Calculated properties

magnesium hexafluorotitanate (R-3, no. 148), temperature: 300 / DFT-r2SCAN / lattice thermal conductivity in its best direction at 300 K by the Boltzmann equation in r2SCAN: 4.90 W/(m K) / mean lattice thermal conductivity with one isotope of each element at 300 K by the Boltzmann equation in r2SCAN: 4.17 W/(m K) / share of the heat-carrying phonons' scattering that is by four-phonon collisions at 300 K by the Boltzmann equation in r2SCAN: 20.6 % / free path beyond which half of the heat is carried at 300 K by the Boltzmann equation in r2SCAN: 4.7 nm / lattice thermal conductivity along a at 300 K by the Boltzmann equation in r2SCAN: 3.78 W/(m K) / lattice thermal conductivity along b at 300 K by the Boltzmann equation in r2SCAN: 3.78 W/(m K)
Sr₆Mg₂₃Ag (Fm-3m, no. 225) / a learned potential, quasi-harmonic to first order, on a structure that the potential relaxed and DFT didn't / mean linear thermal expansion at 300 K by a learned potential: 22.9 10⁻⁶/K / mean Grüneisen parameter at 300 K by a learned potential: 1.42 / thermal pressure coefficient at 300 K by a learned potential: 2.02 MPa/K / thermal expansion along a at 300 K by a learned potential: 22.9 10⁻⁶/K / thermal expansion along b at 300 K by a learned potential: 22.9 10⁻⁶/K / thermal expansion along c at 300 K by a learned potential: 22.9 10⁻⁶/K
TiSb (P63/mmc) / DFT-r2SCAN / volume: 22 Å³ per atom
Y2WN4 (Pnma), temperature: 300 / DFT-HSE06 / lattice thermal conductivity along c at 300 K by the Boltzmann equation in HSE06: 9.56 W/(m K)
MgAl₂SiN₄ (Cmc2₁, no. 36) / DFT-r2SCAN / bulk modulus: 199 GPa
Sr₃LaCu₂Al₂O₁₀ (P2₁, no. 4) / DFT-r2SCAN / theoretical band gap: 0.0 eV
vanadium(III) oxyfluoride (P2₁/m, no. 11), temperature: 300 / r²SCAN+U (remark: without scattering by spins) / lattice thermal conductivity in its best direction at 300 K by the Boltzmann equation in r2SCAN+U: 28.90 W/(m K) / mean lattice thermal conductivity with one isotope of each element at 300 K by the Boltzmann equation in r2SCAN+U: 16.00 W/(m K) / lattice thermal conductivity along a at 300 K by the Boltzmann equation in r2SCAN+U: 9.40 W/(m K) / lattice thermal conductivity along b at 300 K by the Boltzmann equation in r2SCAN+U: 28.90 W/(m K) / lattice thermal conductivity along c at 300 K by the Boltzmann equation in r2SCAN+U: 9.65 W/(m K)
Mg₂Zn₅Al₂(Br₂Cl)₂(OH)₁₄F₄ (P-1, no. 2) / r²SCAN+rVV10 with independent particles and HSE06's gap, where absorption reaches 1 per μm (remark: by direct transitions alone, 0.23 eV above the indirect gap) / photon energy at which absorption reaches 1 per μm: 3.41 eV
Bi2Ta3S6 (P63/mcm) / DFT-r2SCAN / spread of the superconducting gap over the Fermi surface in r2SCAN: 94 % / coherence length without defects in r2SCAN: 234 nm / London penetration depth without defects in r2SCAN: 98 nm / product of λ and the phonons' mean square energy in r2SCAN: 209 meV² / logarithmic mean energy of the phonons that couple: 14.3 meV
BeInGaSnAs₄ (I-4, no. 82) / DFT-r2SCAN / volume: 24 Å³ per atom
KY2S3 (P-3m1) / r²SCAN, from the optical spectrum / plasma energy of the free electrons: 3.11 eV
LuGaO₃(10-10) surface (P6₃/mmc, no. 194) / DFT-r2SCAN / surface energy: 1.1 J/m²
LiPd₂Ga(0001) surface (P6₃/mmc, no. 194) / DFT-r2SCAN / surface energy: 0.8 J/m²
spinel LiTi₂O₄(111) surface (Fd-3m, no. 227) / DFT-r2SCAN / work function: 3.0 eV
W₂MoReC₄ (Amm2, no. 38) / DFT-r2SCAN / bulk modulus: 405 GPa
LiPd2Be15 (R-3m) / DFT-r2SCAN / net magnetic moment: 0.0 μB per atom
Mg₂PtHg(331) surface (Fm-3m, no. 225) / DFT-r2SCAN / surface energy: 0.8 J/m²
BaCdZnAs2 (P4/nmm) / HSE06+D3 / volume: 23 Å³ per atom
Be₂PCl (Cc, no. 9) / DFT-r2SCAN / net magnetic moment: 0.0 μB per atom
ScAl₃Se₆ (P-31c, no. 163) / r²SCAN, at 300 K with vibrations / volume at 300 K with vibrations by r2SCAN: 33.51 Å³ per atom
LaCuO₂ (P6₃/mmc, no. 194) / r²SCAN, Reuss's bound at 300 K / Reuss bulk modulus at 300 K by r2SCAN: 105.1 GPa [expt.: LaCuO2 (delafossite, R-3m): bulk modulus 154 GPa (powder, 298 K, 3rd-order Birch-Murnaghan fit, high-pressure XRD)]
SbSiTe3 (R-3), (0001) surface / r²SCAN+D4 / ionization potential: 5.0 eV
Ti₂Fe₂Ir₂ZnSi (P4mm, no. 99) / r²SCAN, harmonic / root-mean-square displacement of Zn along one axis at 298 K by r2SCAN: 0.061 Å
Pd₂Pt(013) surface (Immm, no. 71) / r²SCAN+rVV10 / surface energy: 2.0 J/m²